Q: What does LDA give for cubic Mg2NiIr in Fm-3m?
A: The average volume per atom is 13.7 Å³/atom.